First-principles data

Within DFT (PBE), B2 FeAl ((001) in-plane biaxial strain of +1.6%) is found to have a lowest optical phonon at the zone centre (negative if imaginary) of 332.7 cm⁻¹.

Within DFT (PBEsol), ordered VSe0.5S0.5 (#59) ((010) in-plane biaxial strain of +0.8%) is found to have a lattice constant a of 3.234 Å, a lattice constant b of 6.099 Å, a lattice constant c of 5.769 Å, a density of 6.214 g/cm³, a mean distance to the nearest neighbour of 2.350 Å and a shortest distance from S to its first shell of neighbours of 2.284 Å.

W3Mo4 (#69) was studied in CHGNet 0.3.0 (machine-learned potential), where its volume equals 16.1 Å³ per atom.

HfTiO4 (P21/c) (+1% uniaxial strain along [100]) was studied in PET-MAD-S 1.6 (machine-learned potential), where its lowest optical phonon at the zone centre (negative if imaginary) equals -152.3 cm⁻¹.

MnS (Cmc21) was studied in r2SCAN meta-GGA, where its largest spin moment on one atom equals 4.166 μB. As measured, MnS (α, Fm-3m) has an ordered moment of 5 μB (for Mn, low temperature, neutron diffraction).

Na2BiSbO6 (#146) ((0001) in-plane biaxial strain of +1%) was studied in DFT (PBE), where its lattice constant a equals 5.589 Å, its lattice constant c equals 16.16 Å, its density equals 5.388 g/cm³, its mean distance to the nearest neighbour equals 2.118 Å, its shortest distance from Bi to its first shell of neighbours equals 2.143 Å and its longest distance from Bi to its first shell of neighbours equals 2.178 Å.

Within MACE-MPA-0 (machine-learned potential), La3Mn3Al2C2 (#115) (remark: doubtful: it relaxed to a cell whose proportions differ from the given one's by over 8%) is found to have a volume of 19.4 Å³ per atom.

ordered Zr0.75Ti0.25O2 (#21) (-2.25% equibiaxial strain in (100), other strain components zero) was studied in DFT (PBEsol), where its calculated smallest direct gap equals 3.003 eV.

Within DFT-LDA, ordered Ge1.5Si1.5N4 (#9) ((001) in-plane biaxial strain of +1.2%) is found to have a calculated band gap of 2.96 eV.

Co5Pd2 (C2/m) was studied in DFT (PBEsol), where its shortest distance from Co to its first shell of neighbours equals 2.368 Å and its longest distance from Co to its first shell of neighbours equals 2.761 Å.

Within MACE-MPA-0 (machine-learned potential), BaSrZr2O6 (Amm2) (-1% biaxial strain in the (001) plane) is found to have a volume of 14.9 Å³ per atom.

Within DFT-LDA, NaMgSb (#129) is found to have an elastic constant C33 of 58.85 GPa, an elastic constant C44 of 13.16 GPa, a Poisson's ratio (Hill average) of 0.270, a longitudinal speed of sound in a polycrystal of 3.882 km/s, a transverse speed of sound in a polycrystal of 2.180 km/s and an elastic Debye temperature of 243.9 K.

SiIn (#225) was studied in PET-MAD-S 1.6 (machine-learned potential), where its energy of formation equals 0.46 eV per atom.

Within SCAN, WSiC2 (#186) is found to have a density of states within about 0.2 eV of the Fermi level of 0.425 states/eV per atom.

Within HSE03, CdPbSeTe (#156) is found to have a calculated band gap of 1.04 eV.

Within DFT-LDA, FeB-type TiSi (Pnma) (-3% uniaxial strain along [100], other dimensions held) is found to have a density of states within about 0.2 eV of the Fermi level of 0.284 states/eV per atom, an energy relative to the unstrained cell of 10.60 meV/atom and a uniaxial stress, positive in tension of -7.913 GPa.